Formula	Space group	Case	Functional	Remark	Formation energy with Fermi level in mid gap [eV]
monoclinic HfO2	No. 14	Au dopant on a Hf site, growth conditions giving the lowest defect formation energy	r2SCAN with HSE06 band edges	-	2.39
Ba3NF3	No. 11	S dopant on a N site, μ_i fixed by the host's decomposition phases	r2SCAN with HSE06 band edges	further charges may be stable	0.34